First-principles data

## La5Ga3 [P63/mcm]
r2SCAN+rVV10 results
remark: doubtful: it includes the strain energy of another functional's geometry
E_f: -0.50 eV atom⁻¹

## InSc₂YN₄ [P2/m]
PBEsol results
electron effective mass: 0.26 m_e

## Pb₂LiKS₃ [Cm]
PET-MAD-S 1.6 (machine-learned potential) results
lowest optical-branch frequency at the BZ center (negative for an imaginary mode): 39.04 1/cm

## CoNaC₄O₄ [I4̄m2]
r2SCAN results
remark: doubtful
electron effective mass: 2.31 m_e

## C₃H₉IPb [P2₁/m]
rVV10 results
lowest optical-branch frequency at the BZ center (negative for an imaginary mode): -67.67 1/cm

## K2NiF4-type ZrBa₂O₄, +4.5% shear strain between [001] and [100]
vdW-DF2 results
E_strained − E_unstrained: 5.190 meV per atom
τ: 2.049 GPa

## Sn₄Cd₂La₃ [C2/m]
HSEsol+SOC results
average DOS within approximately ±0.2 eV of the Fermi level: 0.355 states/eV per atom

## Ru3Ir [Pmm2]
r2SCAN results
crystal density: 14.98 g cm⁻³
mean NN distance: 2.656 Å
a-axis lattice constant: 2.716 Å
b: 4.293 Å
unit-cell edge length c: 4.709 Å
mean distance between the iridium site and the 12 closest atoms: 2.690 Å

## Al₅Pt [P3̄m1], on the lattice of NiAl5
r2SCAN results
compression modulus: 152 GPa

## Fe₇Ti₂ [Fmmm]
PBEsol results
cell volume per atom: 11.9 A^3/atom

## Sn₂NbS₄Se₂ [P3m1]
BEEF-vdW results
cell volume per atom: 25.4 A^3/atom

## HfZnO₃ [R3̄]
WC results
cell volume per atom: 11.4 A^3/atom

## Ga2SeTe2 [Imm2]
HSE06 results
E_f: -0.51 eV atom⁻¹

## AgRh₇ [Fm3̄m]
HSE12s results
Hill-averaged Poisson ratio: 0.296
longitudinal wave velocity of the polycrystalline aggregate: 5.814 km/s
isotropic aggregate V_S: 3.131 km/s
Debye temperature Θ_D from the average sound velocity: 433.7 K

## AlCo₂Ta [Fm3̄m], -0.5% biaxial strain in the (001) plane
EAM (force field) results
E_strained − E_unstrained: -0.062 meV per atom
mean in-plane stress σ_∥ (positive = tensile): 0.180 GPa

## Ru₃Cr [Pmmn]
r2SCAN results
cell volume per atom: 13.0 A^3/atom

## GaYSe₃ [Pnma]
MACE-MPA-0+D3(BJ) (machine-learned potential) results
cell volume per atom: 22.5 A^3/atom

## AgIn [Pm-3m]
SCAN results
remark: doubtful: it includes the strain energy of another functional's geometry
E_f: 0.06 eV atom⁻¹

## ZnCu₃Ni₄ [I4/mmm]
r2SCAN results
a-axis lattice constant: 3.976 Å
unit-cell edge length c: 11.22 Å
crystal density: 9.190 g cm⁻³
mean NN distance: 2.424 Å
shortest Ni–X distance (X in the first shell): 2.419 Å
distance from nickel to the furthest atom in its first coordination sphere: 2.439 Å

## BiSnAu [R3̄m]
rVV10 results
compression modulus: 59 GPa

## AgMoCl₆ [R3̄], -1% uniaxial strain along [1-100]
HSE06 results
remark: doubtful
computed band gap: 0.76 eV

## Zn₄Au₅Ge [P4/mmm]
PBEsol results
average DOS within approximately ±0.2 eV of the Fermi level: 0.233 states/eV per atom

## Ru₂LaSi₂ [I4/mmm]
HSE06 results
average DOS within approximately ±0.2 eV of the Fermi level: 0.297 states/eV per atom

## C₂Cl₄N₃P [Cmcm]
PET-OMat-S+D3(BJ) (machine-learned potential) results
cell volume per atom: 19.5 A^3/atom

## Al₄InNSb₄ [I4̄], at 1 GPa
BLYP+D3 results
cell volume per atom: 25.4 A^3/atom

## C15 Mo₂Zr [Fd3̄m]
r2SCAN+rVV10 results
average DOS within approximately ±0.2 eV of the Fermi level: 0.515 states/eV per atom

## ordered CdSi₀.₅Ge₀.₅O₃ [R3̄], R-3 order with 100% unlike pairs
HSE06 results
E_f: -1.80 eV atom⁻¹

## GaNa₄Br₅ [C2/m]
HSE06 results
computed band gap: 4.31 eV

## Al₂Co₄FeCr [R3̄m]
optB88-vdW results
net magnetization: 1.00 μB/atom

## VHfF₆ [I4/mmm]
r2SCAN results
largest local magnetic moment (spin contribution): 2.687 μB

## Ag₂BaSiSe₄ [I4̄2m]
r2SCAN results
cell volume per atom: 26.3 A^3/atom

## Zn₂CuMgSe₄ [I4̄2m]
PET-OMat-S (machine-learned potential) results
lowest optical-branch frequency at the BZ center (negative for an imaginary mode): 69.12 1/cm